{"compound": "tetragonal BaWO4", "method": "HISS", "calculated largest gap near E_F [eV]": 7.281, "calculated HOMO-LUMO gap [eV]": 7.281}
{"compound": "NaMgLaTeO6", "space_group": "P2_1/m", "system": "substitutional vanadium on the tellurium site, 1 in 4", "method": "GGA-PBEsol", "calculated largest gap near E_F [eV]": 2.441, "calculated HOMO-LUMO gap [eV]": 0.000}
{"compound": "stannite-type Ag2ZnSnS4", "system": "substitutional tantalum on the silver site (Ta_Ag), 1 in 10", "method": "MGGAC", "calculated largest gap near E_F [eV]": 0.778, "calculated HOMO-LUMO gap [eV]": 0.778}
{"compound": "NaBaGaF6", "space_group": "P312", "system": "neutral Cu interstitial, 27-atom cell", "method": "HSE06", "calculated largest gap near E_F [eV]": 2.400, "calculated HOMO-LUMO gap [eV]": 2.400, "total magnetic moment per cell [Bohr magnetons]": 1, "highest spin magnetic moment among all atomic sites [Bohr magnetons]": 0.511}